DFT results

We ran HSE06 ΔSCF on r2SCAN+rVV10 geometries on a Si atom (bonded to 3 Cl and Si, and to N of the surface; one of 2 alike) of intact adsorbed Si2Cl6 on bare β-Si3N4 (0001) surface (coverage 0.67 per nm²) (remark: its lab check passed, but had no case like this; the surface is metastable, as it has a lower form; partly dissociated, with a bond stretched by over 18%; at best metastable, as a reacted form is lower) and found that its Si 2p3/2 core-level binding energy (CLBE, from the surface's pre-adsorption vacuum level, aligned to one measured peak) is 107.87 eV and its Si 2p3/2 core-level shift with respect to the substrate line is 1.06 eV.